RPBE//rev-vdW-DF2 predicts that the decomposition of CH3OH* to CH3O* + H* over Mo(110) in the presence of coadsorbed cyclopentadienyl (Cp) at 2.3 nm⁻² (1.75 nm² cell) (remark: the barrier may be too high, as the path starts above the reactants' lowest state) has a reverse activation barrier from the separately adsorbed products of 1.70 eV.
RPBE//rev-vdW-DF2 gives CCH2CH2CCCH2CHC(a) → CCH2CH2C(a) + CCH2CHC(a) on oxygen-precovered iridium (211) at 3.7 O nm⁻² (1.09 nm² cell) a reverse activation barrier from the separately adsorbed products of 1.13 eV and an energy of the transition state less that on the clean surface, both relative to the gas of 1.17 eV.